Calculated properties

KPb₁₄RuO₁₆ (P4mm) by r²SCAN+rVV10 (remark: the magnetic order is undecided) => total magnetic moment per atom 0.1 μ_B/atom
Nb3SbSe6 (P6322) by r²SCAN+rVV10 => total magnetic moment per atom 0.0 μ_B/atom
CuMo₂O₆ (Amm2) by r²SCAN+U => total magnetic moment per atom 0.0 μ_B/atom
Zr5N7 (C2/m) by DFT-r2SCAN => total magnetic moment per atom 0.0 μ_B/atom
Cs₂CuPdCl₅ (P4/mmm) by DFT-r2SCAN => total magnetic moment per atom 0.0 μ_B/atom
Sr₁₅PdTi₁₆O₄₈ (I4mm) by DFT-HSE06 => total magnetic moment per atom 0.0 μ_B/atom
Ho₂ScHfRe₆Os₂ (P3m1) by DFT-PBEsol (remark: 4f moments left out) => total magnetic moment per atom 0.0 μ_B/atom
Lu3Ga2Al3O12 (Ia-3d) by DFT-r2SCAN => total magnetic moment per atom 0.0 μ_B/atom